Computed values

Within PBEsol ΔSCF on HSE06 geometries, an O atom (bonded to 3 Hf at 2.05 to 2.11 Å; 4.0 Å from the defect's centre; 3.9 Å into the amorphous HfO2 from the interface) at an O vacancy (charge +2; 5.8 Å into the amorphous HfO2 from the interface) in a stack of amorphous HfO2 film on amorphous InGa3Zn2O8 (remark: atoms' shifts narrowly missed their lab check; one small model of the interface; includes this model's interface dipole) is found to have an O 1s BE shift (reference: mean peak position inside the amorphous InGa3Zn2O8, defect absent) of -0.63 eV, an O 1s ΔBE (initial-state part, ref. mean BE inside a-InGa3Zn2O8 without the defect) of -0.73 eV and an O 1s CLS, screening part (ref. mean line inside defect-free a-InGa3Zn2O8) of 0.10 eV.
Zr_Si–Na_i in alpha-quartz SiO2 (charge +1, atom: O with 1 Si at 1.62 Å, 1 Zr at 1.98 Å and 1 Na at 2.37 Å, 2.0 Å from the defect) was studied in PBEsol ΔSCF on r2SCAN geometries (remark: such values missed their lab check), where its E_B(O 1s) − E_B(O 1s, perfect crystal) equals 0.18 eV.
An O atom (neighbours Ga at 1.86 Å (which has 4 O), Ga at 1.88 Å (4 O), In at 2.20 Å (5 O); 2.41 Å from the defect) at an O vacancy (charge +2; the missing O was bonded to 2 Ga and 1 Zn; nearest metals Ga at 1.6 Å, Zn at 1.9 Å, Zn at 2.5 Å, Ga at 2.8 Å and Zn at 3.1 Å) in amorphous InGaZnO4 was studied in LAK ΔSCF on r2SCAN geometries (remark: not checked against measurements; a learned potential made the glass; includes a lasting rearrangement of the glass; without the cell's charged background, about 0.2 eV higher per unit of positive charge), where its O 1s XPS binding energy shift vs. the mean over O atoms in the defect-free film equals 0.52 eV.
Within HSE06 ΔSCF on r2SCAN geometries, an O atom (neighbours Ga at 1.82 Å (which has 4 O), Ga at 2.06 Å (5 O), Zn at 2.06 Å (4 O), In at 2.25 Å (6 O)) in amorphous In-Ga-Zn oxide (In:Ga:Zn = 2:2:1) (defect-free, quenched sample 7) (remark: not checked against measurements; a learned potential made the glass) is found to have an O 1s XPS binding energy shift vs. the mean over O atoms in the defect-free film of 0.34 eV.
Within HSE06 ΔSCF, an O atom (bonded to 3 Al at 1.71 to 1.91 Å; 1.9 Å into the amorphous Al2O3 from the interface) in a stack of Al2O3 on GaAs(001) (As-term.) (remark: atoms' shifts narrowly missed their lab check; one small model of the interface) is found to have an O 1s chemical shift from the average binding energy in the bulk-like region of the amorphous Al2O3 of -0.56 eV.
Within r2SCAN ΔSCF, Si_Hf in HfSiO4 (I4_1/amd) (charge 0, atom: O with 2 Si at 1.65 to 1.77 Å and 1 Hf at 2.16 Å, 1.8 Å from the defect) (remark: such values missed their lab check) is found to have an E_B(O 1s) − E_B(O 1s, perfect crystal) of 1.24 eV, an initial-state contribution to the O 1s core-level shift relative to the perfect crystal of 0.95 eV and a final-state contribution to the O 1s core-level shift relative to the perfect crystal of 0.29 eV.
Within PBEsol ΔSCF on HSE06 geometries, an O atom (bonded to 3 In at 2.08 to 2.29 Å; 2.6 Å from the defect's centre; 4.2 Å into the amorphous InGaZnO4 from the interface) at an O vacancy (charge 0; 5.2 Å into the amorphous InGaZnO4 from the interface) in a stack of amorphous HfO2 film on amorphous InGaZnO4 (remark: atoms' shifts narrowly missed their lab check; one small model of the interface) is found to have an O 1s CLS vs. the same atom with the defect absent of -0.11 eV, an initial-state contribution to the O 1s core-level shift relative to the same atom without the defect of 0.07 eV and a final-state contribution to the O 1s core-level shift relative to the same atom without the defect of -0.18 eV.
An O atom (neighbours Ga at 1.85 Å (which has 3 O), Zn at 1.99 Å (4 O), In at 2.17 Å (5 O); 2.41 Å from the defect) at an O vacancy (charge 0; the missing O was bonded to 1 In, 2 Ga and 1 Zn; nearest metals Ga at 1.7 Å, Ga at 1.7 Å, Zn at 1.8 Å, In at 2.7 Å and Ga at 3.2 Å) in amorphous In-Ga-Zn oxide (In:Ga:Zn = 1:3:6) was studied in HSE06 ΔSCF on r2SCAN geometries (remark: not checked against measurements; a learned potential made the glass), where its O 1s XPS binding energy shift vs. the mean over O atoms in the defect-free film equals -0.04 eV.
Within HSE06 ΔSCF on r2SCAN+rVV10 geometries, an O atom (bonded to C and Hf, and to Hf of the surface) of intact adsorbed Hf(MeCp)2Me(OMe) on hydroxylated monoclinic HfO2(-111), with 2.3 terminal OH and 2.3 bridging OH per nm² (coverage 0.76 per nm²) (remark: not checked against measurements) is found to have a core-level O 1s binding-energy shift (relative to O bonded to C and Hf in gaseous Hf(MeCp)2Me(OMe)) of 0.21 eV.
Within HSE06 ΔSCF on r2SCAN+rVV10 geometries, an O atom (in a molecule with no bond to the surface; bonded to H and C; accepting 2 H bonds from O, donating an H bond to O) of intact adsorbed EtOH on hydroxylated α-Al2O3(0001) surface with 15.3 bridging OH groups per nm² (0.73 nm⁻² coverage) (remark: not checked against measurements) is found to have a core-level O 1s binding-energy shift (relative to O bonded to H and C in gaseous EtOH) of -2.02 eV.
Within r2SCAN ΔSCF on HSE06+D3(BJ) geometries, an O atom (bonded to 3 Hf at 2.03 to 2.10 Å; 6.3 Å into the amorphous HfO2 from the interface) in a stack of monolayer WS2 capped with amorphous HfO2 (remark: atoms' shifts narrowly missed their lab check; one small model of the interface) is found to have an O 1s chemical shift from the average binding energy in the bulk-like region of the amorphous HfO2 of -0.02 eV.
An O atom (bonded to 2 Si at 1.62 to 1.63 Å with an angle of 132°; 4.6 Å into the amorphous Si4O5N2 from the interface) in a stack of Si(001) with an overlayer of Si4O5N2 was studied in r2SCAN ΔSCF on HSE06 geometries (remark: atoms' shifts narrowly missed their lab check; one small model of the interface), where its O 1s chemical shift from the average binding energy in the bulk-like region of the amorphous Si4O5N2 equals -0.01 eV.
An O atom (neighbours Ga at 1.85 Å (which has 4 O), Ga at 1.87 Å (4 O), Zn at 2.09 Å (3 O); 3.16 Å from the defect) at an O vacancy (charge 0; the missing O was bonded to 1 In, 1 Ga and 2 Zn; nearest metals Zn at 1.6 Å, Ga at 1.8 Å, Zn at 1.8 Å, In at 2.9 Å and Zn at 3.4 Å) in a-In–Ga–Zn–O with cation ratio In:Ga:Zn = 2:1:2 was studied in r2SCAN ΔSCF (remark: not checked against measurements; a learned potential made the glass), where its O 1s XPS binding energy shift vs. the mean over O atoms in the defect-free film equals 0.11 eV.
Within PBEsol ΔSCF on r2SCAN geometries, O_P in zinc-blende GaP (F-43m) (charge -1, atom: O with 3 Ga at 1.93 to 2.07 Å, part of the defect) (remark: such values missed their lab check) is found to have an O 1s BE shift referenced to the oxygen-on-phosphorus defect with charge +1 of -1.17 eV.
An O atom (bonded to 1 W at 1.85 Å and 1 Hf at 1.95 Å with an angle of 127°; 2.7 Å from the defect's centre; 1.5 Å into the orthorhombic Hf0.5Zr0.5O2 from the electrode's outer plane that the polarization points away from) at F on O's site (1.9 Å into the orthorhombic Hf0.5Zr0.5O2 from the electrode's outer plane that the polarization points away from) in a stack of orthorhombic Hf0.5Zr0.5O2 between W(001) electrodes with 6.0 more O per nm² was studied in PBEsol ΔSCF on r2SCAN geometries (remark: atoms' shifts narrowly missed their lab check; one small model of the interface; the stack has a lower, rebuilt form), where its O 1s CLS vs. the same atom with the defect absent equals 0.22 eV, its initial-state contribution to the O 1s core-level shift relative to the same atom without the defect equals 0.07 eV and its final-state contribution to the O 1s core-level shift relative to the same atom without the defect equals 0.15 eV.
Within LAK ΔSCF on r2SCAN geometries, an O atom (neighbours Ga at 1.76 Å (which has 3 O), Ga at 1.79 Å (4 O); 2.21 Å from the defect) at an O vacancy holding one H (charge +1; as H on metal; the missing O was bonded to 3 Ga; nearest metals Ga at 1.7 Å, Ga at 1.8 Å, Ga at 2.2 Å, Ga at 3.5 Å and Ga at 3.5 Å) in amorphous gallium-zinc oxide (5:1 Ga:Zn) (remark: not checked against measurements; a learned potential made the glass; without the cell's charged background, about 0.2 eV higher per unit of positive charge) is found to have an O 1s XPS binding energy shift vs. the mean over O atoms in the defect-free film of -0.52 eV.